r²SCAN run on orthorhombic antiperovskite Sr3SiO, O 1s photoelectron line, reference: IrO2, in space group 136 finished: binding energy with respect to the top of the valence band = 529.87 eV, core-level binding energy shift = -0.13 eV, initial-state core-level shift = -1.12 eV, final-state relaxation component of ΔBE = 0.99 eV
r²SCAN run on Y3Pd4 (R-3) finished: plasma energy ħω_p = 2.9 eV, square root of the mean-square Fermi velocity = 0.43 ×10⁶ m/s, DOS at EF summed over both spin channels = 0.37 per eV per atom, total e–ph coupling constant = 0.23, transport EPC parameter = 0.24, phonon energy at 50% of the integrated transport EPC strength λtr = 9.5 meV